Calculated properties

compound; symmetry; case; method; density of states within about 0.2 eV of the Fermi level [states/eV per atom]
Nb3Ta2CN4; No. 139; (110)-oriented surface, 6.6 Å film; GGA-PBE; 0.589
SnTaSe4; No. 10; 2D form, 1 layer; optB88-vdW; 0.431